{"compound": "La₂CH₂", "space_group": "I-4m2, No. 119", "system": "at 4 GPa", "method": "GGA-PBEsol", "atomic volume [Å3/atom]": 22.3}